Calculated properties

Mg3Se2S in Pm; r2SCAN meta-GGA; volume 24.9 Å³ per atom